Crystal	Space group	System	Theory	Remark	Result
InGa3S4	P3m1	on the lattice of InGa3Se4	PBE+D3(BJ)	-	G_Hill 12.27 GPa; Young's modulus (Voigt–Reuss–Hill average) 27.70 GPa; elastic tensor component C11 68.78 GPa; elastic tensor component C12 11.88 GPa; elastic tensor component C13 0.28 GPa
Li1 Mn2 Na13 O9	P3	-	r2SCAN	-	largest single-site spin moment (m_max) 4.380 μB
Sb3InSe2Te4	-	sheet, +1.5% uniaxial strain in its plane, at right angles to a shortest lattice vector, other dimensions held	PBE	doubtful	electron affinity χ 4.49 eV
Cd2 Zr1	I4/mmm	(001)-plane biaxial strain: +1.5%	PBEsol	-	density of states within about 0.2 eV of the Fermi energy 0.662 states/eV per atom; mean Fermi velocity ⟨vF⟩ 5.194 10⁵ m/s; strain energy 2.426 meV/atom; average in-plane normal stress (+ tensile, − compressive) 1.486 GPa
ordered Ge₀.₂₅Si₀.₇₅O₂	Immm	sheared by +6.75% between the [010] and [100] axes	rigid-ion Morse (force field)	without LO-TO splitting	highest phonon wavenumber at q = 0 (without LO–TO splitting) 1047 cm-1
Al1 As2 In2 Sb1	Imm2	-	PBE0@PBE	-	calculated band gap 1.33 eV
ordered Ga₀.₅Al₀.₅P	R3m	(0001)-plane biaxial strain: -4.5%	LDA	-	strain energy 52.64 meV/atom; average in-plane normal stress (+ tensile, − compressive) -9.803 GPa
SnGaSbTe4	-	sheet	HSE06	doubtful: the k-points may have missed a band edge, or a crossing of bands	VBM depth below vacuum 4.50 eV
Au2 Cu2 In3 Sn1	Pmm2	-	LDA (VWN)	-	density of states within about 0.2 eV of the Fermi energy 0.334 states/eV per atom
B2 NbRu	-	-	SCAN	-	density of states within about 0.2 eV of the Fermi energy 1.436 states/eV per atom; mean Fermi velocity ⟨vF⟩ 3.291 10⁵ m/s
GaSe	-	sheet	PBE	-	calculated band gap 2.15 eV
Au1 Cr4 In1 Se8	F-43m	-	LDA	-	magnetic moment per atom 0.85 μB/atom
ordered MoSe₀.₅S₁.₅	-	two-dimensional structure	PBEsol	doubtful	VBM depth below vacuum 5.57 eV
Al4 As3 Ga2 Sb3	Cm	sheared by +2.25% between the [100] and [010] axes	PBE0@PBE	-	calculated band gap 1.62 eV
Ga5Al3Se8	P3m1	-	PBE+D3(BJ)	-	atomic volume 24.5 Å3/atom
ordered Ga₁.₅Al₀.₅O₃	R3	+1.5% uniaxial deformation along [0001], cell otherwise fixed	PBEsol	without LO-TO splitting	highest phonon wavenumber at q = 0 (without LO–TO splitting) 671 cm-1